First-principles data

La3MoO7 (space group Pmn2_1, no. 31); r2SCAN+U with the gap of HSE06, with independent particles; extinction coefficient k of the film at 365 nm 0.03; film refractive index at 365 nm 2.51
BBaS3 (space group P1, no. 1); G0W0 from r2SCAN; offset of the lowest direct bandgap above the fundamental bandgap in one-shot GW before excitonic corrections 0.03 eV
AgCl6Rb2Rh (space group P-3m1, no. 164); r2SCAN+rVV10 with independent particles and HSE06's gap, where absorption reaches 1 per μm (remark: by direct transitions alone, 0.25 eV above the indirect gap); absorption onset (α = 1 μm⁻¹) 3.02 eV
AlCdSbTe (space group Pmm2, no. 25); DFT (r2SCAN); bulk modulus B0 46 GPa
Cu4Si2Zr (space group P4_2/mnm, no. 136); DFT (r2SCAN); r2SCAN λ⟨ω²⟩ with spin-orbit correction where applied 189 meV²; r2SCAN logarithmically averaged phonon energy ħω_log, with the spin-orbit coupling correction if any 20.4 meV
Al2CS (space group I-42d, no. 122); DFT (r2SCAN); cell volume per atom 15 Å3/atom
Ca3O7Sn2 (space group Cmc2_1, no. 36); r2SCAN+rVV10; calculated density 5.03 g/cm^3; E_hull (compound itself excluded from the hull) 27 meV/atom; cohesive energy per atom 5.48 eV per atom
MnVO4 (space group Imma); DFT (r2SCAN); calculated density 4.55 g/cm^3; E_hull (compound itself excluded from the hull) 8 meV/atom; cohesive energy per atom 5.55 eV per atom
BiGaIn2S6 (space group P2_1/m, no. 11); phonons at Γ and the response to a field (r2SCAN+rVV10); zero-frequency dielectric constant ε(0) given to AMSET 18.7; effective PO phonon energy ħω_PO 28 meV
AgBHg2Se4 (space group Pmn2_1, no. 31); r2SCANh; calculated Eg^dir 0.97 eV; calculated band gap in the presence of spin-orbit coupling 0.88 eV; calculated density 7.25 g/cm^3; E_hull (compound itself excluded from the hull) 20 meV/atom
NaPr3Ge4O13 (space group P-1); Boltzmann equation in r2SCAN; Wigner coherence term as a fraction of the total lattice thermal conductivity at 300 K (r2SCAN, Boltzmann transport) 27.60 %; ratio of maximum to minimum directional lattice thermal conductivity at 300 K from the Boltzmann transport equation with the r2SCAN functional 1.43; minimum principal component of κph(300 K) from the BTE at the r²SCAN level 1.46 W/(m K); mean fractional phonon linewidth at T = 300 K from r²SCAN Boltzmann transport calculations 2.56 %; r²SCAN-calculated mean κph at 300 K 1.7 W/(m K)
ternary skutterudite Rh2Ge3S3 (space group R-3); hybrid DFT (HSE06); calculated Eg^dir 1.36 eV